Simulation summary

Y2PdGa2 in P4/mbm, no. 127 was studied in r²SCAN, where its lightness (L*) equals 78, its a* coordinate in CIELAB color space equals -5, its b* value equals 17 and its colour coordinate C* (CIELAB) equals 17.
Ca4Ni2Ga3 in C2/m, no. 12 was studied in r²SCAN, where its lightness (L*) equals 79, its a* coordinate in CIELAB color space equals 1, its b* value equals 5 and its colour coordinate C* (CIELAB) equals 5.
Zn2InGa2 in I4/mmm was studied in r²SCAN, where its lightness (L*) equals 94, its a* coordinate in CIELAB color space equals 0.00, its b* value equals 0.00 and its colour coordinate C* (CIELAB) equals 0.00.
Within r²SCAN, CaBi2TaO8 in Cmmm, no. 65 is found to have a lightness (L*) of 49, an a* coordinate in CIELAB color space of -3, a b* value of -5 and a colour coordinate C* (CIELAB) of 6.